Calculated properties

At the LDA level, the (001) RbIF surface (space group No. 139) (thickness t = 10.3 Å) shows a work function of 6.87 eV.

At the r2SCAN level, Au substituting for Si in hexagonal diamond Si (space group P63/mmc) (1 in 48) shows a substitution energy of 1.56 eV.

At the HSE06 level, the (110) surface of Ti2CO (space group I41/amd) (7.5 Å film) (remark: doubtful: it includes the strain energy of another functional's geometry) shows a surface energy of 2.84 J/m2.

According to MS-PBEl, neutral $\mathrm{V_{Hg}}$ in HgMnF$_6$ (space group No. 148) (32-atom host supercell, chemical potentials taken from the elemental phases) (remark: doubtful: it includes the strain energy of another functional's geometry) has a formation energy of 5.00 eV.

According to TASK, a thin (100)-oriented layer of ordered W$_{0.5}$Mo$_{0.5}$ (approx. thickness 8 Å, Nb instead of the outermost Mo) has a density of states within about 0.2 eV of the Fermi level of 0.708 states/eV per atom.

At the HSE06 level, the (110) YPd$_2$Ga surface (space group No. 62) (thickness t = 7.6 Å) (remark: doubtful: it includes the strain energy of another functional's geometry) shows a surface energy of 1.28 J/m2.

According to rVV10, Zr2AuAl2 (space group P4/mbm) has a density of states within about 0.2 eV of the Fermi level of 0.373 states/eV per atom.

According to r2SCAN, neutral $\mathrm{In_{Ni}}$ (next to 8 In and 3 Ni) in Ni$_5$AgIn$_9$ (space group No. 157) (supercell size: 30 atoms) has a density of states within about 0.4 eV of the Fermi level of 0.257 states/eV per atom.

At the PBEsol level, SnSi$_2$GeSe$_8$ (space group No. 5) shows a volume of 27.2 Å³/atom.

According to r2SCAN, Co substituting for Fe in LiFeO3 (space group R-3) (1 in 8) has a substitution energy of 1.64 eV.

At the AM05 level, neutral $\mathrm{V_{Al}}$ (site 2 of 7) in Al$_7$As$_2$Sb$_5$ (space group No. 8) (supercell size: 42 atoms) shows a largest spin moment on one atom of 0.081 μB.

According to PBEsol, the (010) ordered CaS$_{0.8}$Se$_{0.2}$ surface (space group No. 12) (thickness t = 4.0 Å) has an ionization energy of 4.92 eV.